Computed values

compound, symmetry, theory, result, observed
zinc blende CuI, -, r2SCAN, formation energy from the elements -0.19 eV per atom, formation enthalpy = -69.04 kJ/mol (298 K)
Cs-Ca-Bi compound CsCaBi, P4/nmm, TASK, calculated band gap 2.99 eV, -